gaseous CrCp(CO)(NO)⁺, doublet, cation of: carbonyl(cyclopentadienyl)(nitrosyl)chromium by ωB97X-D3(BJ) (remark: a ground state's spin is unsure) -> Hirshfeld spin density on the CO ligand 0.04, Hirshfeld N_α − N_β on the nitrosyl ligand -1.04